Calculated properties

ZrTi2CdIn2 (space group I4/mmm) | PBEsol | heat of formation: -0.20 eV/atom
Be3CdS7Zn3 (space group R3m) | PBEsol | heat of formation: -0.85 eV/atom